DFT results

CsCuRu2O8 (R-3) was studied in r²SCAN+U, where its average QTAIM atomic volume of Cs equals 36.5 Å3, its average QTAIM atomic volume of Cu equals 8.9 Å3, its average QTAIM atomic volume of Ru equals 12.2 Å3 and its average QTAIM atomic volume of O equals 16.1 Å3.

KUO3Br (Cmcm, no. 63) was studied in r2SCAN meta-GGA, where its average QTAIM atomic volume of K equals 20.8 Å3, its average QTAIM atomic volume of U equals 15.3 Å3, its average QTAIM atomic volume of O equals 16.5 Å3 and its average QTAIM atomic volume of Br equals 39.5 Å3.

Within r2SCAN meta-GGA, Hf3FeAl3Si2 (P-62m, no. 189) is found to have an average QTAIM atomic volume of Hf of 14.7 Å3, an average QTAIM atomic volume of Fe of 25.2 Å3, an average QTAIM atomic volume of Al of 8.3 Å3 and an average QTAIM atomic volume of Si of 25.1 Å3.

C15H14N2O2S (P-1, no. 2) was studied in r²SCAN+rVV10, where its average QTAIM atomic volume of C equals 10.2 Å3, its average QTAIM atomic volume of H equals 6.1 Å3, its average QTAIM atomic volume of O equals 15.9 Å3, its average QTAIM atomic volume of N equals 13.3 Å3 and its average QTAIM atomic volume of S equals 32.1 Å3.